Computed values

formula	space group	system	functional	remark	result	experiment
trigonal WZrHf2N4	P3m1, #156	-	PBEsol	without LO-TO splitting	highest zone-center phonon 618 cm-1	-
tetragonal YLaSbC2	I4mm, #107	using the LaYSbO2 cell parameters	HSE06	-	density of states within about 0.2 eV of the Fermi level 0.699 states/eV per atom	-
triclinic In2MnS2Se2	P1, #1	-	HSE06	-	volume 27 Å³/atom	-
cubic Co3Ge	Pm-3m, #221	-	WC	-	theoretical band gap 0.0 eV	-
cubic RuBiK2O6	Fm-3m, #225	-	SevenNet-0 (machine-learned potential)	-	volume 15 Å³/atom	-
tetragonal PdPtMg2	P4/mmm, #123	-	r2SCAN	-	volume 16 Å³/atom	-
As2SSe2	R-3m	+3% biaxial strain in the (0001) plane	CHGNet 0.3.0+D3(BJ) (machine-learned potential)	without LO-TO splitting	highest zone-center phonon 232 cm-1	-
orthorhombic Cu3Au	Pmm2, #25	using the AuAg3 cell parameters	LDA	-	theoretical band gap 0.0 eV	unstrained Cu3Au (phase not stated): band gap = 0 eV (metallic, no gap)
trigonal Sr3S2Se	P-3m1, #164	-	r2SCAN	-	electron effective mass 0.41 m_e	-
Ti3Co2Cu	P4/mmm	+1.5% biaxial strain in the (001) plane	EAM (force field)	-	energy relative to the unstrained cell 0.543 meV/atom; mean in-plane stress, positive in tension 0.447 GPa	-
tetragonal MgCsRbBr2Cl2	I4mm, #107	-	BLYP	-	hole mass (harmonic mean over directions) 1.896 m_e	-
orthorhombic Ga3In3NAs5	Pmm2, #25	-	PBEsol	-	formation energy -0.1 eV/atom	-
rhombohedral AuSr2N	R3m, #160	-	WC	doubtful: it includes the strain energy of another functional's geometry	formation energy -0.8 eV/atom	-
HfNbSi2C4	P3m1	-2.25% biaxial strain in the (0001) plane, other dimensions held	r2SCAN	-	mean distance to the nearest neighbour 1.949 Å; shortest distance from C to its first shell of neighbours 1.862 Å; longest distance from C to its first shell of neighbours 2.066 Å	-
trigonal In3N2P	P3m1, #156	uniaxial [11-20] strain of +3%, laterally clamped	PBEsol	without LO-TO splitting	highest zone-center phonon 519 cm-1	-
orthorhombic Cu4AuLi5	Cmmm, #65	-	HISS	-	theoretical band gap 0.0 eV	-